Compound; System; Functional; Remark; Result
H-covered Si(111); neutral Pb atom on Si's site, 1.15 nm² supercell; rev-vdW-DF2//r2SCAN+rVV10; r2SCAN+rVV10 missed its lab check; "segregation energy from the eighth atomic layer to the top atomic layer (negative if favourable) 0.14 eV; segregation energy from the eighth atomic layer to the second atomic layer (negative if favourable) -0.08 eV; segregation energy from the eighth atomic layer to the third atomic layer (negative if favourable) -0.14 eV; segregation energy from the eighth atomic layer to the fourth atomic layer (negative if favourable) -0.03 eV"
H-covered Ge(111); neutral Al atom on Ge's site, 1.25 nm² supercell; RPBE//r2SCAN+rVV10; r2SCAN+rVV10 missed its lab check; "segregation energy from the eighth atomic layer to the top atomic layer (negative if favourable) 0.12 eV; segregation energy from the eighth atomic layer to the second atomic layer (negative if favourable) 0.07 eV; segregation energy from the eighth atomic layer to the third atomic layer (negative if favourable) 0.01 eV; segregation energy from the eighth atomic layer to the fourth atomic layer (negative if favourable) 0.02 eV; segregation energy from the eighth atomic layer to the top atomic layer, with that site's H gone to the gas as ½ H2 (negative if favourable) 0.51 eV"